Simulation summary

A complex of a Ti-on-Si substitution and a N vacancy in beta-Si$_{3}$N$_{4}$ (charge +1, on the N site with 3 Si at 1.73 Å, atom: N with 2 Si at 1.72 to 1.73 Å and 1 Ti at 1.87 Å, 1.9 Å from the defect) was studied in HSE06 ΔSCF on r2SCAN geometries (remark: such values missed their lab check), where its N 1s BE shift referenced to the same crystallographic site in the pristine host equals 0.00 eV and its ΔE$_{B}$(N 1s) relative to the perfect-crystal N site average equals 0.11 eV.
Within RPBE ΔSCF on r2SCAN+rVV10 geometries, an N atom (bonded to H and 2 C) of intact adsorbed imidazole on 0.25 ML O(hcp)/Ru(0001)-(2×2) (areal coverage of 0.99 per square nanometer) (remark: not checked against measurements; the hole is probably overscreened in this small cell) is found to have a core-level N 1s binding-energy shift (relative to N bonded to H and 2 C in gaseous imidazole, after adding the adsorbate-free surface's work function) of -0.36 eV.
A complex of interstitial N and interstitial N in alpha-GaN (charge +2, atom: N with 2 N at 1.29 to 1.37 Å and 1 Ga at 1.93 Å, part of the defect) was studied in HSE06 ΔSCF on r2SCAN geometries (remark: such values missed their lab check), where its N 1s binding energy shift with respect to the pristine bulk equals 5.14 eV.
Within r2SCAN ΔSCF on r2SCAN+rVV10 geometries, an N atom (bonded to 3 C, and to Si of the surface) of intact adsorbed NMe3 on amorphous SiO$_{2}$ after drying, with 1.4 free OH/nm² and exposed, strained Si centers (areal coverage of 0.69 per square nanometer) (remark: not checked against measurements; one small patch, and a learned potential made the glass; the surface is metastable, as it has a lower form) is found to have a core-level N 1s binding-energy shift (relative to N bonded to 3 C in gaseous NMe3) of 2.56 eV, an initial-state part of the N 1s shift (relative to N bonded to 3 C in gaseous NMe3) of 3.69 eV and a final-state (screening) part of the N 1s shift (relative to N bonded to 3 C in gaseous NMe3) of -1.13 eV.
Within r2SCAN ΔSCF on HSE06+D3(BJ) geometries, an N atom (bonded to 3 B at 1.44 Å; 1.8 Å into the h-BN from the interface) in a stack of h-BN on monolayer WSe2 (remark: atoms' shifts narrowly missed their lab check; one small model of the interface) is found to have a core-level N 1s binding-energy shift (relative to the mean line inside the h-BN) of -0.08 eV.
An N atom (bonded to 2 C and Si, and to Mo of the surface; one of 2 alike) of intact adsorbed SiMe2(NMe2)2 on pristine Mo(110) (areal coverage of 0.89 per square nanometer) was studied in PBEsol ΔSCF on r2SCAN+rVV10 geometries (remark: not checked against measurements; at best metastable, as a reacted form is lower), where its N 1s core-electron binding energy shift (ΔCEBE) from N attached to 2 C and one Si in an isolated SiMe2(NMe2)2 molecule after adding the work function of the surface without adsorbate equals 0.88 eV.
An N atom (bonded to 2 Si at 1.69 Å with an angle of 133°; 1.6 Å into the amorphous Si3N4 from the interface at the N face (000-1) of GaN) in a stack of Si3N4 on the polar faces of GaN was studied in PBEsol ΔSCF on HSE06 geometries (remark: atoms' shifts narrowly missed their lab check; one small model of the interface; includes this model's interface dipole), where its N 1s core-level shift with respect to the mean binding energy in the GaN interior equals -1.08 eV, its initial-state shift ΔE$_{B}$ of the N 1s level relative to its mean in the interior of the GaN equals -1.55 eV and its final-state contribution to the N 1s core-level shift relative to the mean line inside the GaN equals 0.47 eV.
Within r2SCAN ΔSCF on r2SCAN+rVV10 geometries, an N atom (bonded to 2 C, and to Hf of the surface) of intact adsorbed pyridine on a-HfO$_{2}$ with F coverage of 6.7 nm⁻² (areal coverage of 0.84 per square nanometer) (remark: not checked against measurements; one small patch, and a learned potential made the glass; the surface is metastable, as it has a lower form) is found to have a core-level N 1s binding-energy shift (relative to N bonded to 2 C in gaseous pyridine) of 0.85 eV, an initial-state part of the N 1s shift (relative to N bonded to 2 C in gaseous pyridine) of 2.26 eV and a final-state (screening) part of the N 1s shift (relative to N bonded to 2 C in gaseous pyridine) of -1.41 eV.